HSE06 run on elemental silicon-I, nearest-neighbor Au_Si–H_i pair, charge -1, spin 1/2, about C1 symmetry, nucleus: Si with 4 Si at 2.36 to 2.37 Å, 5.95 Å from the atom with the most spin finished: spin-up minus spin-down electron count in the atom's Voronoi cell = 0.040 electrons, s-orbital spin population in the atom's PAW sphere = 0.002 electrons, N_p↑ − N_p↓ in the atom's PAW sphere = 0.010 electrons, d-orbital spin population in the atom's PAW sphere = 0.003 electrons